Calculated properties

crystal, symmetry, functional, result
Ca4LaBiTa2O12, P21, r2SCAN meta-GGA, ρ 6.50 g/cm3; ΔE vs. competing phases 14 meV atom⁻¹; cohesive energy 6.36 eV/atom
Mg2Sb2Te5, P-3m1, r2SCAN meta-GGA, ρ 5.55 g/cm3; ΔE vs. competing phases 33 meV atom⁻¹; cohesive energy 2.72 eV/atom
MoNOF7, P1, r²SCAN+rVV10, ρ 3.51 g/cm3; ΔE vs. competing phases -20 meV atom⁻¹; cohesive energy 4.05 eV/atom
Cr2SiTe4, Fd-3m, r2SCAN meta-GGA, ρ 5.58 g/cm3; cohesive energy 3.17 eV/atom; density of states at the Fermi energy 0.531 per eV per atom